| formula | symmetry | case | theory | calculated E_g [eV] |
|---|---|---|---|---|
| ordered Cd0.5Zn0.5Te(11-20) surface | P3m1, trigonal | film thickness 6.7 Å | HSE06@PBE | 2.58 |
| Ge2BiSbTe5 | Cm | (010) surface, 9.1 Å film | DFT (PBEsol) | 0.00 |